Computed values

## Ag$_{2}$CdSnSeS$_{3}$ in Pc
hybrid DFT (HSE06) results
theoretical band gap: 1.41 eV